HSE06 predicts that a (100)-oriented film of SnLaMg<sub>2</sub>Ge (approximately 9 Å thick, with Al on the outermost Mg sites) has a density of electronic states g(E) within roughly 0.2 eV on either side of the Fermi level of 0.434 states/eV per atom.
r²SCAN+SOC gives the (110) face of MoTa [No. 99] (9.0 Å thick film) a density of electronic states g(E) within roughly 0.2 eV on either side of the Fermi level of 0.811 states/eV per atom.
PBEsol gives SnAuGd [No. 186] a density of electronic states g(E) within roughly 0.2 eV on either side of the Fermi level of 0.506 states/eV per atom, a spin polarization P close to the Fermi level of -59.58 % and a maximum site-projected spin moment of 6.979 μB.
r2SCAN predicts that the (11-20) face of Al<sub>2</sub>Ni<sub>3</sub>PdHf<sub>2</sub> [No. 156] (6.1 Å thick film) has a density of electronic states g(E) within roughly 0.2 eV on either side of the Fermi level of 0.803 states/eV per atom.
r²SCAN+SOC predicts that AlBiS2 [P2/c] has a density of electronic states g(E) within roughly 0.2 eV on either side of the Fermi level of 0.111 states/eV per atom.
HSE06 predicts that Al<sub>2</sub>GaFe<sub>3</sub> [No. 123] has a density of electronic states g(E) within roughly 0.2 eV on either side of the Fermi level of 0.312 states/eV per atom, a spin polarization P close to the Fermi level of -35.57 % and a maximum site-projected spin moment of 2.502 μB.
BEEF-vdW predicts that LaCuZnGa2 [I-4m2] has a density of electronic states g(E) within roughly 0.2 eV on either side of the Fermi level of 0.418 states/eV per atom.
HSE06 gives the (110) face of Al<sub>6</sub>Ga<sub>2</sub>Co [No. 71] (13.5 Å thick film) a density of electronic states g(E) within roughly 0.2 eV on either side of the Fermi level of 0.183 states/eV per atom.
OFR2 gives a (110)-oriented film of CuIr (film thickness ca. 8 Å, Miller indices {110} in the underlying tetragonal lattice, Ag substitution at the outermost Cu positions) a density of electronic states g(E) within roughly 0.2 eV on either side of the Fermi level of 1.074 states/eV per atom.
PBEsol gives the (110) face of Ir<sub>2</sub>MnHf<sub>3</sub> [No. 123] (6.9 Å thick film) a density of electronic states g(E) within roughly 0.2 eV on either side of the Fermi level of 0.756 states/eV per atom, a spin polarization P close to the Fermi level of -34.91 % and a maximum site-projected spin moment of 2.517 μB.
HISS gives the (10-11) surface of Pd2AuBi4 [R-3m] (11.8 Å film) (remark: doubtful) a density of electronic states g(E) within roughly 0.2 eV on either side of the Fermi level of 0.227 states/eV per atom.
HISS predicts that the (110) surface of Hf4ZrC5 [I4/m] (15.5 Å film) has a density of electronic states g(E) within roughly 0.2 eV on either side of the Fermi level of 0.074 states/eV per atom.
v2-sregTM gives the (110) face of In<sub>2</sub>Pt<sub>5</sub> [No. 66] (11.9 Å thick film) a density of electronic states g(E) within roughly 0.2 eV on either side of the Fermi level of 0.538 states/eV per atom.
PBEsol predicts that the (110) face of Ga<sub>4</sub>CuY<sub>5</sub> [No. 123] (9.8 Å thick film) has a density of electronic states g(E) within roughly 0.2 eV on either side of the Fermi level of 0.638 states/eV per atom.
OFR2 predicts that Ag<sub>3</sub>AuLa<sub>3</sub> [No. 44] has a density of electronic states g(E) within roughly 0.2 eV on either side of the Fermi level of 0.918 states/eV per atom.
optB88-vdW predicts that the (110) face of In<sub>3</sub>Sc<sub>2</sub>La [No. 123] (10.2 Å thick film) has a density of electronic states g(E) within roughly 0.2 eV on either side of the Fermi level of 0.848 states/eV per atom.
HSE06 predicts that the (110) surface of Ca5RhPd4 [P4/mmm] (5.0 Å film) has a density of electronic states g(E) within roughly 0.2 eV on either side of the Fermi level of 0.299 states/eV per atom.
HISS predicts that IrFe<sub>2</sub> [No. 12] has a density of electronic states g(E) within roughly 0.2 eV on either side of the Fermi level of 0.277 states/eV per atom, a spin polarization P close to the Fermi level of -21.19 % and a maximum site-projected spin moment of 3.338 μB.
HSE12s gives the (100) face of GaMnGe [No. 139] (7.8 Å thick film) a density of electronic states g(E) within roughly 0.2 eV on either side of the Fermi level of 0.275 states/eV per atom and a maximum site-projected spin moment of 4.454 μB.
r²SCAN+rVV10 gives the (100) surface of HfSbTe [Immm] (7.7 Å film) a density of electronic states g(E) within roughly 0.2 eV on either side of the Fermi level of 0.441 states/eV per atom.
WC gives Rh<sub>2</sub>LaSi<sub>2</sub>N [No. 139] a density of electronic states g(E) within roughly 0.2 eV on either side of the Fermi level of 0.377 states/eV per atom.
r²SCAN+SOC gives YPt2Ge2 [P4/nmm] a density of electronic states g(E) within roughly 0.2 eV on either side of the Fermi level of 0.490 states/eV per atom.
TASK predicts that the (100) face of Ag<sub>3</sub>Pd [No. 59] (9.3 Å thick film) has a density of electronic states g(E) within roughly 0.2 eV on either side of the Fermi level of 0.273 states/eV per atom.
LDA gives Zr<sub>3</sub>S<sub>3</sub>Se<sub>2</sub>Te [No. 8] a density of electronic states g(E) within roughly 0.2 eV on either side of the Fermi level of 0.117 states/eV per atom.
r2SCAN predicts that the (100) face of ZnPt<sub>2</sub>ScSr [No. 119] (8.3 Å thick film) has a density of electronic states g(E) within roughly 0.2 eV on either side of the Fermi level of 0.429 states/eV per atom.
r2SCAN predicts that the (100) face of Ga<sub>2</sub>V<sub>3</sub> [No. 127] (6.5 Å thick film) has a density of electronic states g(E) within roughly 0.2 eV on either side of the Fermi level of 0.935 states/eV per atom.
PBEsol predicts that the (100) surface of TaPt2Ni [Pmmn] (11.0 Å film) has a density of electronic states g(E) within roughly 0.2 eV on either side of the Fermi level of 0.514 states/eV per atom.
PBEsol predicts that AlRu<sub>2</sub>W [No. 225] has a density of electronic states g(E) within roughly 0.2 eV on either side of the Fermi level of 1.148 states/eV per atom, a mean carrier speed at the Fermi energy of 2.444 10⁵ m/s, a G<sub>VRH</sub> of 57.16 GPa, a modulus of elasticity (Hill average) of 160.5 GPa, a C<sub>11</sub> of 299.5 GPa and a C<sub>12</sub> of 269.7 GPa.
HSE06 gives NbW4Mo [C2/m] a density of electronic states g(E) within roughly 0.2 eV on either side of the Fermi level of 0.314 states/eV per atom.
vdW-DF-C09 predicts that the (100) face of AgPt<sub>5</sub> [No. 65] (7.9 Å thick film) has a density of electronic states g(E) within roughly 0.2 eV on either side of the Fermi level of 1.373 states/eV per atom.
PBEsol predicts that a (10-10)-oriented film of CoScGe (thickness t ≈ 11 Å (ordered-cell indices), Ti substitution at the outermost Sc sites) has a density of electronic states g(E) within roughly 0.2 eV on either side of the Fermi level of 0.876 states/eV per atom, a spin polarization P close to the Fermi level of -4.08 % and a maximum site-projected spin moment of 0.849 μB.
HSE06 gives the (110) face of W<sub>3</sub>V<sub>3</sub>N<sub>4</sub> [No. 99] (4.1 Å thick film) a density of electronic states g(E) within roughly 0.2 eV on either side of the Fermi level of 0.328 states/eV per atom.